Computed values

BaAl2TiO6 in P4/mmm was studied in PBEsol, where its formation energy equals -2.61 eV per atom.